Calculated properties

G0W0@ωB97X-D3(BJ)//ωB97X-D3(BJ) run on gaseous Si(CH2tBu)(OMe)3, name: trimethoxy(neopentyl)silane (remark: not checked against measurements) finished: binding energy of occupied level 17, counted from the highest, with levels of like energy grouped = 22.1 eV, binding energy of occupied level 18, counted from the highest, with levels of like energy grouped = 22.2 eV, binding energy of occupied level 19, counted from the highest, with levels of like energy grouped = 22.7 eV, binding energy of occupied level 20, counted from the highest, with levels of like energy grouped = 25.6 eV, binding energy of occupied level 21, counted from the highest, with levels of like energy grouped = 30.8 eV, binding energy of occupied level 22, counted from the highest, with levels of like energy grouped = 31.6 eV